{"compound": "ordered CaAs₁.₇₅P₀.₂₅", "space_group": "Cm", "method": "DFT (r2SCAN)", "Debye temperature from elastic constants [K]": 318.4}
{"compound": "Zr₂Nb₂CN", "space_group": "P4mm", "system": "tungsten-for-niobium substitution (next to 4 C and 1 N), 1 in 8", "method": "vdW-DF3-opt2", "density of electronic states g(E) within roughly 0.4 eV on either side of the Fermi level [states/eV per atom]": 0.721}
{"compound": "ordered Rb₀.₈K₀.₂F", "space_group": "I4/mmm", "system": "(100) surface, 7.9 Å film", "method": "hybrid DFT (HSE06)", "surface energy [J m⁻²]": 0.3}
{"compound": "SrInBF₆", "space_group": "P1", "system": "isolated sheet, 1 layer", "method": "vdW-DF", "remark": "doubtful", "EA [eV]": 3.6}
{"compound": "MgCd₅S₂Se₄", "space_group": "R3", "system": "neutral sulfur monovacancy (next to 4 Cd), 24-atom cell, from the pure elements", "method": "vdW-DF2", "remark": "doubtful: it includes the strain energy of another functional's geometry", "formation energy [eV]": 1.8}
{"compound": "Pt₂AuSn₄", "space_group": "R-3m", "method": "DFT (r2SCAN)", "density of electronic states g(E) within roughly 0.4 eV on either side of the Fermi level [states/eV per atom]": 0.326}
{"compound": "In₃P₂As", "space_group": "Cc", "system": "(010) surface, 12.6 Å film", "method": "hybrid DFT (HSE06)", "EA [eV]": 3.9}
{"compound": "Li2RaSiS4", "space_group": "I-42m", "method": "hybrid DFT (HSE06)", "computed E_g [eV]": 3.8}
{"compound": "BaCaSb", "space_group": "P4/nmm", "system": "(100) surface, 7.4 Å film", "method": "vdW-DF3-opt1", "E_vac − E_F [eV]": 3.0}
{"compound": "Ca₂Al₂O₅", "space_group": "Ima2", "system": "titanium-for-aluminum substitution (4-fold site), 1 in 8", "method": "r²SCAN+rVV10", "computed widest DOS gap near the Fermi level E_F [eV]": 2.569, "computed ε(lowest unoccupied) − ε(highest occupied) [eV]": 1.320}
{"compound": "MgCoGa₂", "system": "(010) thin film, about 7 Å thick (on the ordered crystal's own axes), with Sn for the outermost Ga", "method": "DFT (PBEsol)", "⟨d_NN⟩ [angstrom]": 2.446, "separation of the outermost nuclei along the surface normal [angstrom]": 7.418, "first-neighbor distance from a substitutional site to the film's host atoms [angstrom]": 2.482}
{"compound": "ζ′-Au₅Sn", "method": "optB88-vdW", "density of electronic states g(E) within roughly 0.4 eV on either side of the Fermi level [states/eV per atom]": 0.282}